## Al1 Bi1 La2 O6 in P4/mmm
GGA-PBE results
remark: doubtful: it includes the strain energy of another functional's geometry
formation energy: -2.32 eV per atom

## La3YO6 in P3m1
GGA-PBEsol results
remark: doubtful: it includes the strain energy of another functional's geometry
formation energy: -3.47 eV per atom

## Li12 Mn4 O11 S1 in Amm2
GGA-PBEsol results
remark: not the ground state
formation energy: -1.75 eV per atom

## TiS in F-43m
GGA-PBEsol results
remark: doubtful: it includes the strain energy of another functional's geometry
formation energy: -1.00 eV per atom
experiment: TiS (P63/mmc): formation enthalpy -65 kcal/mol, or -1.41 eV/atom (298 K)

## MnNiS2 in R3m
rev-vdW-DF2 results
remark: not the ground state
formation energy: -0.54 eV per atom

## Al4 Co1 Cu1 in R3̄m
GGA-PBE results
formation energy: -0.26 eV per atom

## Fe1 Ge2 Pt1 in P2₁
PET-OMat-S (machine-learned potential) results
formation energy: -0.15 eV per atom

## Ni3 Pt1 Si8 in R3̄m
MACE-MPA-0 (machine-learned potential) results
formation energy: -0.35 eV per atom

## cubic LuH₂
WC results
remark: doubtful: it includes the strain energy of another functional's geometry
formation energy: -0.74 eV per atom
experiment: formation enthalpy -49.5 kcal/mol (from dissociation pressures)

## In1 Tl1 in R3̄m
PET-OMAD-S (machine-learned potential) results
formation energy: 0.02 eV per atom

## Hg1 I6 Pb2 in P3m1
rev-vdW-DF2 results
formation energy: -0.77 eV per atom

## Ti4MoN5 in R-3m
PET-OMAD-S (machine-learned potential) results
formation energy: -1.63 eV per atom

## MnPtNi2 in R-3m
vdW-DF results
remark: not the ground state
formation energy: -0.04 eV per atom

## In1 P6 Sc2 Y3 in P3m1
GGA-PBEsol results
remark: doubtful: two programs disagree under PBEsol
formation energy: -1.31 eV per atom

## Nb2 O5 in Pmmn
MACE-MPA-0 (machine-learned potential) results
formation energy: -2.74 eV per atom
experiment: Nb2 O5 (phase not stated): formation enthalpy -1940 kJ/mol (298 K)

## Cd3 S2 Se1 in P3m1
PET-OMat-S (machine-learned potential) results
formation energy: -0.63 eV per atom